Calculated properties

Crystal  Symmetry  Method  Electron effective mass along the b axis [m_e]  Electron effective mass m_e* along the a direction [m_e]  Electron effective mass perpendicular to the ab plane [m_e]
Ca2Ti6O11N2  Cm  r2SCAN  0.62  2.9  42